{"compound": "Cl interstitial in 1:2:1 (In:Ga:Zn) amorphous In-Ga-Zn oxide", "system": "site where it sits as a chloride ion in charge state -1, Cl bonded to Ga at 2.28 Å and In at 2.57 Å, EF at the CBM, relative to ½Cl2", "method": "r2SCAN", "remark": "a learned potential made the glass; not checked against measurements; one site in one model; includes a lasting rearrangement of the glass", "E_f (q = -1) [eV]": -1.83}
{"compound": "Ti(CH3CH(CH3)O)(NH3) adsorbed on N/Ti-terminated TiN(100)", "method": "optB88-vdW//rev-vdW-DF2", "remark": "the same calculation in rev-vdW-DF2 missed its lab check", "formation energy (reference states: Ti(s), CH4(g), H2O(g), NH3(g), H2(g)) [eV]": 0.27}
{"compound": "adsorbed Al(N(CH3)2)Cl on Al3Ta(110) with Al termination", "method": "optB88-vdW//rev-vdW-DF2", "remark": "the same calculation in rev-vdW-DF2 missed its lab check", "formation energy (reference states: Al(s), CH4(g), NH3(g), HCl(g), H2(g)) [eV]": -1.36}
{"compound": "Ru(Me-amd)2(CO) adsorbed on Ru(10-11)", "system": "Me-amd: N,N'-dimethylacetamidinate", "method": "rev-vdW-DF2", "remark": "this method missed its lab check", "formation energy (reference states: Ru(s), CH4(g), NH3(g), H2O(g), H2(g)) [eV]": 6.26}
{"compound": "Ir(cyclo[C(CHCH3)CHCHCHCH]) adsorbed on Ir(211)", "method": "optB88-vdW//rev-vdW-DF2", "remark": "the same calculation in rev-vdW-DF2 missed its lab check", "ΔEf (vs. Ir(s), CH4(g), H2(g)) [eV]": 4.55}
{"compound": "nitrogen incorporated in place of oxygen in a low-density amorphous InGaZnO4 network (mass density 5.53 g/cm³)", "system": "at an O site originally bonded to Zn at 2.07 Å, In at 2.09 Å, In at 2.15 Å, Zn at 2.17 Å, Fermi level at the conduction band minimum, against ½N2 and ½O2", "method": "HSE06", "remark": "a learned potential made the glass; not checked against measurements, and a related check on crystals missed; one site in one model", "E_f (q = +1) [eV]": 5.77, "E_f (q = -1) [eV]": 4.01}
{"compound": "SiH2Cl adsorbed on Ni(111)", "method": "optB88-vdW//rev-vdW-DF2", "remark": "the same calculation in rev-vdW-DF2 missed its lab check", "formation energy referenced to gas-phase SiH4, HCl and H2 [eV]": -2.37}
{"compound": "Ta((CH3)3CN)(NH3) adsorbed on N-terminated ε-TaN(10-11)", "method": "RPBE//rev-vdW-DF2", "remark": "the same calculation in rev-vdW-DF2 missed its lab check", "E_form using solid Ta and CH4, NH3 and H2 gases as references [eV]": 2.83}